First-principles data

With r²SCAN+D3(BJ), we obtain for Sb₄S₃Se₃ [Pmc2₁] a mean electron mass of 0.35 electron masses.